Q: What does r²SCAN+D4 give for a neutral vacant antimony site (site 2 of 2) in InBiSb₂Te₆ in P1 (30-atom host supercell, chemical potentials taken from the elemental phases) (remark: doubtful: it includes the strain energy of another functional's geometry)?
A: The defect formation enthalpy ΔH_f is 2.0 eV.

Task: estimate the SCAN+rVV10 result for neutral interstitial aluminum in AlIn₂P₃ in C222 (24-atom host supercell, chemical potentials taken from the elemental phases) (remark: doubtful: it includes the strain energy of another functional's geometry).
Answer: defect formation enthalpy ΔH_f 3.8 eV

Q: What does r²SCAN give for a neutral vacant cobalt site (next to 4 Ga and 4 Zn) in Ga₃ZnCo₄ in P4/mmm (32-atom host supercell, chemical potentials taken from the elemental phases) (remark: doubtful: it includes the strain energy of another functional's geometry)?
A: The defect formation enthalpy ΔH_f is 0.2 eV.

Task: estimate the HSE06 result for a neutral vacant boron site in Ag₂Pd₆B in Fm-3m (36-atom host supercell, chemical potentials taken from the elemental phases) (remark: doubtful: it includes the strain energy of another functional's geometry).
Answer: defect formation enthalpy ΔH_f 2.1 eV